Calculated properties

free-standing (101) slab of tetragonal (P42/nmc) ZrO2 with 6 cation layers, 3.6 × 3.6 × 5.2 Å indexing cell, p(1×2), bare, 2 La_Zr with 1 V_O per 91 Å² cell, surface-cation-layer dopants | PBEsol on r2SCAN+rVV10 geometries (remark: not checked against measurements) | solution energy (taking up hexagonal La2O3 and giving off monoclinic ZrO2) -1.341 eV per La | change on doping in the vacuum-level step (face near the dopants minus far face) -0.64 eV
m-Hf0.5Zr0.5O2 (-111) slab in vacuum (P21/c, 6 cation layers), Hf and Zr in alternate planes, 2×1 cell, bare, doped with 2 La for Hf and 1 O vacancy per 88 Å² cell, dopants in the outermost cation layer | r2SCAN on r2SCAN+rVV10 geometries (remark: not checked against measurements) | solution energy (taking up hexagonal La2O3 and giving off monoclinic HfO2) -0.668 eV per La | change on doping in the vacuum-level step (face near the dopants minus far face) -0.82 eV